Simulation summary

We ran DFT (PBE) on the (001) surface of RuIn3 (P42/mnm) (3.6 Å film) and found that its E$_{vac}$ − E$_{VBM}$ is 4.0 eV. When ScAlN2 (P-6m2) is calculated with DFT (LDA), the computed widest DOS gap near the Fermi level E$_F$ is 1.614 eV and the computed energy gap between occupied and unoccupied states is 1.614 eV.